DFT results

r²SCAN run on Na21Ba5B24 (#123) finished: calculated density = 2.05 g/cm³, formation energy with respect to competing phases = 23 meV atom⁻¹, E_coh per atom = 3.89 eV per atom, total density of states (TDOS) at EF = 0.22 per eV per atom